First-principles data

Crystal & Space group & Case & Functional & Remark & Result \\
\hline
NdAl3C3 & R3m & - & r2SCAN+rVV10 & 4f levels left out & theoretical bandgap energy 0.67 eV \\
ZnCo3S4 & I-42m & - & DFT-r2SCAN & - & density 4.18 g cm⁻³; ΔE vs. competing phases 18 meV per atom; energy of cohesion 4.04 eV per atom \\
Sr5P4 & Cmce & - & DFT-r2SCAN & - & density 3.71 g cm⁻³; ΔE vs. competing phases -29 meV per atom; energy of cohesion 3.79 eV per atom \\
Ag2RuTaO6 & R-3 & - & DFT-r2SCAN & - & maximum local magnetic moment 1.36 Bohr magnetons; magnetic polarization J 0.00 T; absolute value of the spin polarization at E_F 0.0 %; energy advantage of parallel spin alignment over the best alternative arrangement -121.3 meV per magnetic atom \\
VCrAs2 & Pnnm & double counting: fixed, kelvin: 600 & PBEsol+DMFT at 600 K with a fixed double counting, paramagnetic & - & paramagnetic DMFT band gap 0.0 eV; long-time local moment from DMFT 2.7 Bohr magnetons; DMFT instantaneous local magnetic moment 3.14 Bohr magnetons \\
CsBiFeI7 & R3m & - & DFT-PBE & - & theoretical bandgap energy 0.83 eV \\
EuTl2 & P6_3/mmc & - & DFT-r2SCAN & - & maximum local magnetic moment 6.95 Bohr magnetons; magnetic polarization J 0.00 T; absolute value of the spin polarization at E_F 0.0 %; energy advantage of parallel spin alignment over the best alternative arrangement -4 meV per magnetic atom \\
NbSe2Br2 & P-1 & - & r2SCAN+D4 & - & net spin moment 0.00 μ_B/atom \\
Fe7Rh9 & Pm-3m & - & DFT-r2SCAN & - & formation energy per atom -0.17 eV per atom \\
CuSiO2F2 & P21/m & - & r2SCAN+rVV10 & - & density 3.61 g cm⁻³; ΔE vs. competing phases 78 meV per atom; energy of cohesion 5.11 eV per atom \\
Na2Mn2Cl3F3 & R32 & - & DFT-r2SCAN & - & maximum local magnetic moment 4.20 Bohr magnetons; magnetic polarization J 0.00 T; energy advantage of parallel spin alignment over the best alternative arrangement -39 meV per magnetic atom \\
YbHfO3 & Pm-3m & - & DFT-PBE & - & density 9.49 g cm⁻³; ΔE vs. competing phases 180 meV per atom; energy of cohesion 6.59 eV per atom; DOS(E_F) 0.06 per eV per atom \\
dipotassium magnesium dicarbonate (K2Mg(CO3)2) & R-3m & no spin & DFT-r2SCAN & - & cell volume per atom 12.0 Å3/atom \\
TlBiOF2 & P2_1/m & - & DFT-HSE06 & - & theoretical bandgap energy 4.22 eV \\
Se18Br2 & C2 & - & r2SCAN+rVV10 & - & density 4.77 g cm⁻³; ΔE vs. competing phases 13 meV per atom; energy of cohesion 2.59 eV per atom \\
Cu2Mn4Te5 & C2 & - & DFT-r2SCAN & - & maximum local magnetic moment 4.31 Bohr magnetons; magnetic polarization J 0.00 T; energy advantage of parallel spin alignment over the best alternative arrangement -106.1 meV per magnetic atom \\